Calculated properties

Within rev-vdW-DF2 on r2SCAN+rVV10 geometries, one chromium atom on free-standing monolayer 1H-WSe2 with a vacancy of one tungsten and three of its selenium neighbours (cut from the upper face) (remark: not checked against measurements; leaving the opening costs more) is found to have an Ea for penetration of the sheet from above, from the landing site of 0.20 eV and a ΔE‡ for upward passage through the sheet, relative to the landing site on the lower face of 0.00 eV.
one indium atom on an unsupported 1H-WSe2 monolayer with two neighbouring columns of selenium removed was studied in r2SCAN+rVV10 (remark: not checked against measurements; the highest hop lies on one face, not in the crossing; leaving the opening costs more), where its out-of-plane migration barrier through the layer from the landing site equals 0.99 eV.
Within rev-vdW-DF2 on r2SCAN+rVV10 geometries, one K atom on free-standing monolayer 1H-MoS2 with two neighbouring S vacancies in the upper face (remark: not checked against measurements) is found to have an Ea for penetration of the sheet from above, from the landing site of 9.18 eV and a ΔE‡ for upward passage through the sheet, relative to the landing site on the lower face of 8.95 eV.
Within rev-vdW-DF2 on r2SCAN+rVV10 geometries, one tin atom on free-standing monolayer 1H-MoS2 with a vacancy of one molybdenum and three of its sulfur neighbours (cut from the upper face) (remark: not checked against measurements; leaving the opening costs more) is found to have an Ea for penetration of the sheet from above, from the landing site of 0.48 eV and a ΔE‡ for upward passage through the sheet, relative to the landing site on the lower face of 0.78 eV.
one Zr atom on defect-free freestanding single-layer 1T-ZrS2 was studied in HSE06+rVV10 on r2SCAN+rVV10 geometries (remark: not checked against measurements), where its out-of-plane migration barrier through the layer from the landing site equals 2.52 eV.
Within rev-vdW-DF2 on r2SCAN+rVV10 geometries, one Ag atom on free-standing graphene with a divacancy whose 4 rim atoms are replaced by N and O in turn (remark: not checked against measurements) is found to have an out-of-plane migration barrier through the layer from the landing site of 1.24 eV.
Within RPBE on r2SCAN+rVV10 geometries, isolated K atom on substrate-free 1H-MoSe2 single layer with a through-thickness Se divacancy, one Se atom missing from each face at the same lateral site (remark: not checked against measurements; the highest hop lies on one face, not in the crossing; assumes that the spin changes freely) is found to have an out-of-plane migration barrier through the layer from the landing site of 5.33 eV.
isolated V atom on substrate-free 1H-WSe2 single layer with a through-thickness Se divacancy, one Se atom missing from each face at the same lateral site was studied in rev-vdW-DF2 on r2SCAN+rVV10 geometries (remark: not checked against measurements), where its out-of-plane migration barrier through the layer from the landing site equals 1.73 eV.
Within RPBE on r2SCAN+rVV10 geometries, one Al atom on free-standing monolayer 1H-MoS2 with a vacancy of one Mo and three of its S neighbours (cut from the upper face) (remark: not checked against measurements; the top is a crossing of two electronic states; leaving the opening costs more; this method shows no barrier at that structure) is found to have a ΔE‡ for upward passage through the sheet, relative to the landing site on the lower face of -0.04 eV.
Within r2SCAN+rVV10, Ga single atom on pristine InSe monolayer, free-standing (remark: not checked against measurements; may not be converged) is found to have an out-of-plane migration barrier through the layer from the landing site of 1.12 eV.
Mo adatom on freestanding perfect graphene, biaxially stretched by 6% was studied in r2SCAN+rVV10 (remark: not checked against measurements; assumes that the spin changes freely), where its out-of-plane migration barrier through the layer from the landing site equals 3.33 eV.
Within rev-vdW-DF2 on r2SCAN+rVV10 geometries, one Ni atom on free-standing pristine monolayer 1T-HfSe2 (remark: not checked against measurements; may not be converged) is found to have an out-of-plane migration barrier through the layer from the landing site of 1.54 eV.
Within r2SCAN+rVV10, one Ti atom adsorbed on free-standing monolayer h-BN perforated by a six-atom (one-ring) hole (remark: not checked against measurements; the atom falls into the opening, which then holds it; leaving the opening costs more) is found to have an out-of-plane migration barrier through the layer from the landing site of 0.00 eV.
Within RPBE on r2SCAN+rVV10 geometries, single Pb atom on freestanding pristine graphene (remark: not checked against measurements) is found to have an out-of-plane migration barrier through the layer from the landing site of 12.48 eV.
Within r2SCAN+rVV10, one Al atom on free-standing pristine graphene, at 2% biaxial tension (remark: not checked against measurements) is found to have an out-of-plane migration barrier through the layer from the landing site of 8.27 eV.
one Ta atom on free-standing monolayer 1T-SnS2 with one S vacancy in the upper face was studied in HSE06+rVV10 on r2SCAN+rVV10 geometries (remark: not checked against measurements; may not be converged; a trap on the path costs more to leave), where its Ea for penetration of the sheet from above, from the landing site equals 0.40 eV and its ΔE‡ for upward passage through the sheet, relative to the landing site on the lower face equals 2.81 eV.
Within RPBE on r2SCAN+rVV10 geometries, one Fe atom on free-standing monolayer 1H-WS2 with one S vacancy in the upper face (remark: not checked against measurements) is found to have an Ea for penetration of the sheet from above, from the landing site of 4.20 eV and a ΔE‡ for upward passage through the sheet, relative to the landing site on the lower face of 2.45 eV.
Within rev-vdW-DF2 on r2SCAN+rVV10 geometries, one Al atom on free-standing monolayer h-BN with a 21.8° tilt boundary of pentagons and heptagons, with B-B bonds (remark: not checked against measurements) is found to have an Ea for penetration of the sheet from above, from the landing site of 3.25 eV and a ΔE‡ for upward passage through the sheet, relative to the landing site on the lower face of 3.00 eV.
Within HSE06+rVV10 on r2SCAN+rVV10 geometries, single Cr atom on S-deficient freestanding monolayer GaS, one S atom removed from the top surface (remark: not checked against measurements; a trap on the path costs more to leave; from below, a trap on the path costs more to leave) is found to have an Ea for penetration of the sheet from above, from the landing site of 2.66 eV and a ΔE‡ for upward passage through the sheet, relative to the landing site on the lower face of 2.01 eV.
Within HSE06+rVV10 on r2SCAN+rVV10 geometries, one Au atom on free-standing monolayer 1H-MoS2 with Nb in place of one Mo (remark: not checked against measurements) is found to have an out-of-plane migration barrier through the layer from the landing site of 5.92 eV.
one V atom on a substrate-free 1H-WS2 single layer with an isolated S vacancy in the upper atomic plane of S was studied in r2SCAN+rVV10 (remark: not checked against measurements; from below, a trap on the path costs more to leave), where its Ea for penetration of the sheet from above, from the landing site equals 4.37 eV and its ΔE‡ for upward passage through the sheet, relative to the landing site on the lower face equals 2.72 eV.
Within r2SCAN+rVV10 on rev-vdW-DF2 geometries, isolated Cs atom on substrate-free 1H-TaS2 single layer with a through-thickness S divacancy, one S atom missing from each face at the same lateral site (remark: not checked against measurements; noisy, as this method makes the sheet falsely magnetic) is found to have an out-of-plane migration barrier through the layer from the landing site of 5.26 eV.
Within r2SCAN+rVV10, single Li atom on S-deficient freestanding monolayer GaS, one S atom removed from the top surface (remark: not checked against measurements) is found to have an Ea for penetration of the sheet from above, from the landing site of 1.52 eV and a ΔE‡ for upward passage through the sheet, relative to the landing site on the lower face of 1.66 eV.
Within HSE06+rVV10 on r2SCAN+rVV10 geometries, one tantalum atom on free-standing monolayer 1H-WSe2 with a vacancy of one tungsten and three of its selenium neighbours (cut from the upper face) (remark: not checked against measurements; leaving the opening costs more) is found to have an Ea for penetration of the sheet from above, from the landing site of 0.12 eV and a ΔE‡ for upward passage through the sheet, relative to the landing site on the lower face of 0.53 eV.
one Cr adatom on free-standing monolayer 1H-MoS2 with a 21.8° pentagon-heptagon tilt boundary containing S-S bonds was studied in r2SCAN+rVV10 (remark: not checked against measurements; a trap on the path costs more to leave; assumes that the spin changes freely; leaving the opening costs more), where its out-of-plane migration barrier through the layer from the landing site equals 0.21 eV.
one Au atom adsorbed on 4% biaxially tensile-strained free-standing pristine monolayer 1H-WSe2 was studied in rev-vdW-DF2 on r2SCAN+rVV10 geometries (remark: not checked against measurements), where its out-of-plane migration barrier through the layer from the landing site equals 2.27 eV.
one Cu atom on free-standing graphene with a single C vacancy was studied in r2SCAN+rVV10 (remark: not checked against measurements; leaving the opening costs more), where its out-of-plane migration barrier through the layer from the landing site equals 1.02 eV.
Within HSE06+rVV10 on r2SCAN+rVV10 geometries, single Sr atom on freestanding monolayer h-BN with a tetravacancy (one B and its three nearest neighbours missing) (remark: not checked against measurements) is found to have an out-of-plane migration barrier through the layer from the landing site of 1.43 eV.
Within RPBE on r2SCAN+rVV10 geometries, one Mg atom on free-standing pristine monolayer 1T-SnS2 (remark: not checked against measurements; may not be converged) is found to have an out-of-plane migration barrier through the layer from the landing site of 2.67 eV.
single Ta atom on Se-deficient freestanding monolayer InSe, one Se atom removed from the top surface was studied in rev-vdW-DF2 on r2SCAN+rVV10 geometries (remark: not checked against measurements; may not be converged; a trap on the path costs more to leave; from below, a trap on the path costs more to leave), where its Ea for penetration of the sheet from above, from the landing site equals 0.36 eV and its ΔE‡ for upward passage through the sheet, relative to the landing site on the lower face equals 0.79 eV.
single Pt atom on freestanding monolayer h-BN with a tetravacancy (one N and its three nearest neighbours missing) was studied in r2SCAN+rVV10 (remark: not checked against measurements; the atom falls into the opening, which then holds it; leaving the opening costs more), where its out-of-plane migration barrier through the layer from the landing site equals 0.00 eV.
single Na atom on freestanding pristine monolayer 1H-WSe2 was studied in RPBE on r2SCAN+rVV10 geometries (remark: not checked against measurements), where its out-of-plane migration barrier through the layer from the landing site equals 6.21 eV.